DFT results

compound, space group, functional, result
CaGe3Sb3Te, "P4/mmm, No. 123", r2SCAN meta-GGA, flat-surface solar absorptance 22 %; −ε′/ε″ (532 nm) 0.72; R at 532 nm 77 %; light transmittance τv of a layer of thickness 10 nm under daylight illumination 24 %; polarised reflectance contrast ΔR at 532 nm 22 points
Mg2AuSn2, "P-4m2, No. 115", DFT (PBEsol), net spin moment 0.0 μ_B/atom